First-principles data

We ran r2SCAN+SOC on In substituting for Al in LaYAl2 intermetallic [P4/mmm, #123] (1 in 16) and found that its density of states within about 0.4 eV of the Fermi energy is 0.464 states/eV per atom.